- molybdenum (No. 229), vanadium at a substitutional site, 1/32 substitution: r2SCAN substitution energy E$_{sub}$ -0.50 eV
- MoSeTe (No. 187), Nb incorporated on the Mo sublattice ($\mathrm{Nb_{Mo}}$) (next to 6 Se), 1/8 substitution: vdW-DF-C09 (remark: doubtful: it includes the strain energy of another functional's geometry) substitution energy E$_{sub}$ -0.99 eV
- zinc(II) iodide, Br incorporated on the I sublattice ($\mathrm{Br_{I}}$) in a sheet, 1/24 substitution: LDA (remark: doubtful: it includes the strain energy of another functional's geometry) substitution energy E$_{sub}$ -0.35 eV
- marcasite-type ruthenium diphosphide, Mn incorporated on the Ru sublattice ($\mathrm{Mn_{Ru}}$), 1/8 substitution: r2SCAN+rVV10 substitution energy E$_{sub}$ 0.89 eV
- SiGe (P3m1), Al substituting for Si, 1 in 18: PET-OMat-S (machine-learned potential) substitution energy E$_{sub}$ 0.34 eV
- Al$_3$GaN$_2$As$_2$ (No. 160), S incorporated on the N sublattice ($\mathrm{S_{N}}$) (next to 3 Al and 1 Ga), 1/8 substitution: PET-OMAD-S (machine-learned potential) substitution energy E$_{sub}$ -0.32 eV
- ullmannite nickel antimonide sulfide, Al incorporated on the Ni sublattice ($\mathrm{Al_{Ni}}$), 1/8 substitution: PBE substitution energy E$_{sub}$ 0.12 eV
- HfTa2C3 (Immm), B substituting for C (site 1 of 2), under -1.5% of biaxial strain in the (001) plane ({110} on the underlying cubic axes), 1 in 15: PBE (remark: doubtful: it includes the strain energy of another functional's geometry) substitution energy E$_{sub}$ 0.61 eV
- MnP-type nickel monosilicide, Sb incorporated on the Si sublattice ($\mathrm{Sb_{Si}}$), 1/16 substitution: PBE (remark: doubtful: it includes the strain energy of another functional's geometry) substitution energy E$_{sub}$ 1.79 eV
- Al$_4$RuMo (No. 65), Pb incorporated on the Al sublattice ($\mathrm{Pb_{Al}}$) (next to 9 Al, 2 Mo and 3 Ru), 1/24 substitution: PBE substitution energy E$_{sub}$ 1.95 eV
- Sn$_2$MgO$_3$ (No. 11), Sb incorporated on the Mg sublattice ($\mathrm{Sb_{Mg}}$), 1/4 substitution: PBE substitution energy E$_{sub}$ 3.51 eV
- antifluorite dirubidium telluride (No. 225), P incorporated on the Te sublattice ($\mathrm{P_{Te}}$), 1/8 substitution: PW91 (remark: doubtful: it includes the strain energy of another functional's geometry) substitution energy E$_{sub}$ 3.12 eV
- WGeSi (No. 8), Bi incorporated on the Si sublattice ($\mathrm{Bi_{Si}}$) (next to 5 Ge and 5 W), 1/12 substitution: optB88-vdW (remark: doubtful: it includes the strain energy of another functional's geometry) substitution energy E$_{sub}$ 3.56 eV
- ordered Mg$_{0.5}$Zn$_{0.5}$O (No. 38), Ga incorporated on the Zn sublattice ($\mathrm{Ga_{Zn}}$) (site 3 of 3), 1/6 substitution: PBEsol substitution energy E$_{sub}$ 0.93 eV
- WSSe (No. 164), Br incorporated on the Se sublattice ($\mathrm{Br_{Se}}$), 1/8 substitution: MS2 (remark: doubtful: it includes the strain energy of another functional's geometry) substitution energy E$_{sub}$ 1.73 eV
- ordered CsI$_{0.5}$Br$_{0.5}$ (No. 139), S incorporated on the Br sublattice ($\mathrm{S_{Br}}$), doped at 1 in 8, biaxially strained by -0.8% in the (001) plane: PET-OMat-S (machine-learned potential) substitution energy E$_{sub}$ 2.74 eV
- CrW$_2$NbP$_2$ (No. 99), Ti incorporated on the Nb sublattice ($\mathrm{Ti_{Nb}}$), 1/4 substitution: PBE substitution energy E$_{sub}$ -0.42 eV
- ZnMg$_5$O$_6$ (No. 12), Al incorporated on the Mg sublattice ($\mathrm{Al_{Mg}}$) (site 3 of 3), 1/10 substitution: optB88-vdW (remark: doubtful: it includes the strain energy of another functional's geometry) substitution energy E$_{sub}$ 1.98 eV
- Ge7Si5 (P3m1), P substituting for Si (site 4 of 5), 1 in 15: PET-OMat-S (machine-learned potential) substitution energy E$_{sub}$ 0.19 eV
- L12 Ir$_3$Hf, Ti incorporated on the Hf sublattice ($\mathrm{Ti_{Hf}}$), 1/8 substitution: LDA (remark: doubtful: it includes the strain energy of another functional's geometry) substitution energy E$_{sub}$ 0.49 eV
- CoCu2Al (P4mm), Mn substituting for Cu (next to 2 Al, 4 Co and 8 Cu), 1 in 16: r2SCAN (remark: doubtful: it includes the strain energy of another functional's geometry) substitution energy E$_{sub}$ -0.59 eV
- ordered Hf$_{0.5}$Zr$_{0.5}$Se$_2$ (No. 164), Cl incorporated on the Se sublattice ($\mathrm{Cl_{Se}}$) (site 4 of 4), 1/24 substitution: LDA (remark: doubtful: it includes the strain energy of another functional's geometry) substitution energy E$_{sub}$ -0.76 eV
- NiSi$_3$P$_4$ (No. 121), As incorporated on the Si sublattice ($\mathrm{As_{Si}}$) (site 2 of 2), 1/12 substitution: PET-OMat-S (machine-learned potential) substitution energy E$_{sub}$ 1.31 eV
- ordered Ge$_{0.375}$Si$_{0.625}$ (No. 156), Al incorporated on the Ge sublattice ($\mathrm{Al_{Ge}}$) (site 3 of 3), 1/12 substitution: SevenNet-0 (machine-learned potential) substitution energy E$_{sub}$ 0.31 eV
- ordered Mo$_{0.5}$W$_{0.5}$S$_2$ (No. 187), vanadium incorporated on the Mo sublattice, 1/4 substitution: PET-OMat-S+D3(BJ) (machine-learned potential) substitution energy E$_{sub}$ -0.07 eV
- MnP-type platinum monosilicide, Al incorporated on the Si sublattice ($\mathrm{Al_{Si}}$), 1/16 substitution: r2SCAN substitution energy E$_{sub}$ -1.07 eV
- Ti$_4$C$_3$N (No. 221), Cl incorporated on the C sublattice ($\mathrm{Cl_{C}}$), 1/12 substitution: PBEsol (remark: doubtful) substitution energy E$_{sub}$ 1.01 eV
- AgAl4 (P-6m2), Ga substituting for Al (site 3 of 5), 1 in 32: PET-OMat-S (machine-learned potential) substitution energy E$_{sub}$ 0.05 eV
- Al$_4$TeSe$_2$S (No. 156), Bi incorporated on the Se sublattice ($\mathrm{Bi_{Se}}$) (site 2 of 2), 1/8 substitution: PBE+D3(BJ) substitution energy E$_{sub}$ 2.78 eV
- wurtzite aluminium nitride (No. 186), C incorporated on the N sublattice ($\mathrm{C_{N}}$), doped at 1 in 18, biaxially strained by +0.75% in the (0001) plane: PBEsol substitution energy E$_{sub}$ 5.09 eV
- LiRhO2 (I41/amd), Cd substituting for Li, 1 in 8: PBE substitution energy E$_{sub}$ 3.85 eV
- GaAl2N3 (R3), B substituting for Ga (site 1 of 2), 1 in 8: PBE substitution energy E$_{sub}$ 0.19 eV